Formula & Symmetry & System & Method & Remark & Result \\
\hline
baddeleyite-type HfO$_{2}$ & - & silver-on-hafnium substitution (AgHf), lowest-energy structure taken separately for each charge & r2SCAN & the supercell may bias an open shell's anisotropy; not checked against measurements & sensitivity of the defect formation energy to biaxial tensile strain in the (001) plane, charge state -2, electron chemical potential at the VBM -221 meV/%; strain derivative of the defect formation energy under uniaxial tension along [100], charge state -2, Fermi level at the VBM -97 meV/% \\
theta-Al$_{2}$O$_{3}$ & - & complex formed by a fluorine-on-oxygen substitution and an aluminum-site vacancy (FO–VAl), lowest-energy structure taken separately for each charge & r2SCAN & the supercell may bias an open shell's anisotropy; not checked against measurements & sensitivity of the defect formation energy to biaxial tensile strain in the (001) plane, charge state -1, electron chemical potential at the VBM 189 meV/%; strain derivative of the defect formation energy under uniaxial tension along [100], charge state -1, Fermi level at the VBM 7 meV/% \\
β-N$_{4}$Si$_{3}$ & - & rhenium-on-silicon substitution (ReSi), lowest-energy structure taken separately for each charge & r2SCAN & the supercell may bias an open shell's anisotropy; not checked against measurements & sensitivity of the defect formation energy to biaxial tensile strain in the (001) plane, charge state +1, electron chemical potential at the VBM -142 meV/%; dE_f/dε for uniaxial stress ∥ [100] (ε > 0 in tension, q = +1, E$_{F}$ = E$_{VBM}$, min. over orientations) -102 meV/%; formation energy change per unit tensile strain under [100] uniaxial stress, highest value over orientations, q = +1, E$_{F}$ at the valence band maximum 13 meV/% \\
α-quartz O$_{2}$Si & P3$_{2}$21, no. 154 & copper-on-silicon substitution (CuSi), lowest-energy structure taken separately for each charge & r2SCAN & the supercell may bias an open shell's anisotropy; not checked against measurements & formation energy sensitivity to equibiaxial tensile strain in the (001) plane for the defect with charge 0, ∂E$_{form}$/∂ε -10 meV/%; minimum ∂E$_{form}$/∂ε over orientations, uniaxial tension along [100] with lateral relaxation, charge state 0 -5 meV/%; strain sensitivity of the defect formation energy under [100] uniaxial tensile stress, signed maximum over orientations (q = 0) -3 meV/% \\
ordered Hf$_{0.5}$Zr$_{0.5}$O$_{2}$ & Pc, no. 7 & complex formed by a nitrogen-on-oxygen substitution and a silicon-on-hafnium substitution (NO–SiHf), atomically ordered alloy, global-minimum geometry for each charge state q & HSE06 & the supercell may bias an open shell's anisotropy; not checked against measurements & sensitivity of the defect formation energy to biaxial tensile strain in the (001) plane, charge state +2, electron chemical potential at the VBM -77 meV/%; strain derivative of the defect formation energy under uniaxial tension along [100], charge state +2, Fermi level at the VBM -107 meV/% \\
cubic In$_{2}$O$_{3}$ & - & rhenium-on-indium substitution (ReIn), lowest-energy structure taken separately for each charge & DD-r²SCAN & the supercell may bias an open shell's anisotropy; not checked against measurements & sensitivity of the defect formation energy to biaxial tensile strain in the (001) plane, charge state +1, electron chemical potential at the VBM 43 meV/%; dE_f/dε for uniaxial stress ∥ [110] (ε > 0 in tension, q = +1, E$_{F}$ = E$_{VBM}$, min. over orientations) 14 meV/%; formation energy change per unit tensile strain under [110] uniaxial stress, highest value over orientations, q = +1, E$_{F}$ at the valence band maximum 15 meV/% \\
indium gallium zinc oxide (InGaZnO$_{4}$) & P2/m, no. 10 & complex formed by a hafnium-on-indium substitution and an indium-site vacancy (HfIn–VIn), cation-ordered structure, lowest-energy configuration for each charge state & DD-r²SCAN & the supercell may bias an open shell's anisotropy; not checked against measurements & sensitivity of the defect formation energy to biaxial tensile strain in the (001) plane, charge state -1, electron chemical potential at the VBM 34 meV/%; strain derivative of the defect formation energy under uniaxial tension along [100], charge state -1, Fermi level at the VBM 25 meV/% \\
β-Ga2O3 & - & substitutional technetium impurity at the gallium site, lowest formation energy configuration for each q & HSE06 & the supercell may bias an open shell's anisotropy; not checked against measurements & sensitivity of the defect formation energy to biaxial tensile strain in the (001) plane, charge state +2, electron chemical potential at the VBM -39 meV/%; strain derivative of the defect formation energy under uniaxial tension along [100], charge state +2, Fermi level at the VBM 15 meV/% \\
zircon-type HfO$_{4}$Si & - & complex formed by an oxygen-site vacancy and an oxygen-site vacancy (VO–VO), lowest-energy structure taken separately for each charge & HSE06 & not checked against measurements & sensitivity of the defect formation energy to biaxial tensile strain in the (001) plane, charge state +4, electron chemical potential at the VBM -113 meV/%; strain derivative of the defect formation energy under uniaxial tension along [100], charge state +4, Fermi level at the VBM -54 meV/% \\
monoclinic O$_{2}$Zr & P2$_{1}$/c, no. 14 & manganese-on-zirconium substitution (MnZr), lowest-energy structure taken separately for each charge & DD-r²SCAN & the supercell may bias an open shell's anisotropy; not checked against measurements & sensitivity of the defect formation energy to biaxial tensile strain in the (001) plane, charge state -2, electron chemical potential at the VBM -111 meV/%; strain derivative of the defect formation energy under uniaxial tension along [100], charge state -2, Fermi level at the VBM -98 meV/% \\
magnesium oxide (MgO) & - & palladium-on-magnesium substitution (PdMg), lowest-energy structure taken separately for each charge & HSE06 & the supercell may bias an open shell's anisotropy; not checked against measurements & formation energy sensitivity to equibiaxial tensile strain in the (001) plane for the defect with charge 0, ∂E$_{form}$/∂ε -78 meV/%; slope of defect formation energy vs. axial tensile strain, uniaxial stress in the [110] direction, q = 0 -37 meV/% \\
N$_{2}$OSi$_{2}$ & Cmc2$_{1}$, no. 36 & complex formed by an oxygen-on-nitrogen antisite defect and a nitrogen-site vacancy (ON–VN), lowest-energy structure taken separately for each charge & r2SCAN & the supercell may bias an open shell's anisotropy; not checked against measurements & sensitivity of the defect formation energy to biaxial tensile strain in the (001) plane, charge state -1, electron chemical potential at the VBM -143 meV/%; strain derivative of the defect formation energy under uniaxial tension along [100], charge state -1, Fermi level at the VBM 7 meV/% \\